Simulation summary

## Ca₆In₅N (calcium indium nitride) (space group R-3c)
r2SCAN results
number of electrons in occupied 5s states per In atom: 1.4
centroid of the occupied In 5s PDOS (E_F = 0): -5.16 eV
number of electrons in occupied 5p states per In atom: 2.7
centroid of the occupied In 5p PDOS (E_F = 0): -1.87 eV
number of electrons in occupied 2p states per N atom: 4.9
centroid of the occupied N 2p PDOS (E_F = 0): -2.52 eV